Calculations on the initial uptake of Hf(NO3)4 with no inhibitor on bare Cu(111) vs. a-SiO2 (4.1 OH/nm²) (gas-phase precursor at a pressure of 10 Pa) with transition-state theory on r2SCAN+rVV10 (no better than guessing on published processes) (remark: this method missed its lab check on sticking probabilities; first steps on ideal surfaces, not a film's selectivity; one patch of a glass that a learned potential made; the slab has a lower form; this approach missed its lab check on selectivity; uptake on Cu(111) may be too high) yield a log10 of the uptake rate on Cu(111) over that on SiO2 (250 °C) of 2.6 and a log10 of the uptake rate on Cu(111) over that on SiO2 (350 °C) of 3.2.